r2SCAN on r2SCAN+rVV10 geometries run on bare Si(100) in the p(2×2) buckled-dimer reconstruction, intact adsorbed SiMe2Cl2, areal coverage of 0.85 per square nanometer (remark: at best metastable, as a reacted form is lower) finished: adsorbate-induced VL shift vs. the surface before adsorption = -0.76 eV
r2SCAN on r2SCAN+rVV10 geometries run on OH-terminated amorphous SiO2 (4.1 OH nm⁻²), intact adsorbed GaEt3, areal coverage of 0.69 per square nanometer (remark: one small patch, and a learned potential made the glass; the surface is metastable, as it has a lower form) finished: adsorbate-induced VL shift vs. the surface before adsorption = 0.40 eV